Q: What does LDA give for RhCo11 (Pmm2)?
A: The near-Fermi-level density of states (DOS, window half-width ≈ 0.4 eV) is 1.179 states/eV per atom, the spin polarization P close to the Fermi level is -20.67 % and the largest local spin magnetic moment μ_spin is 1.653 μ_B.

Q: What does GGA-PBEsol give for monoclinic TiWTa₂ (C2/c)?
A: The near-Fermi-level density of states (DOS, window half-width ≈ 0.4 eV) is 1.256 states/eV per atom and the relative energy vs. the C2/m ordering with 44% heteroatomic pairs is -0.495 meV per atom.

Task: estimate the r²SCAN result for Mo3ReS8 (Pmm2) (-3% biaxial strain in the (010) plane).
Answer: near-Fermi-level density of states (DOS, window half-width ≈ 0.4 eV) 0.211 states/eV per atom

Q: What does LDA give for stannite-type Cu₂FeSnSe₄?
A: The near-Fermi-level density of states (DOS, window half-width ≈ 0.4 eV) is 0.485 states/eV per atom and the largest local spin magnetic moment μ_spin is 2.877 μ_B.